compound & space group & functional & plasma energy [eV] & RMS Fermi velocity [×10⁵ m/s] & ρ0λ product [×10⁻¹⁶ Ω m²] & minimum plasma frequency [eV] & ωp,max [eV] & resistivity scaling figure of merit ρλ for the best axis [×10⁻¹⁶ Ω m²] \\
\hline
Y-Ni-Ru-Ga compound Y2NiRuGa4 & Amm2 & r2SCAN & 3.53 & 3.46 & 15.0 & 2.42 & 4.50 & 10.1 \\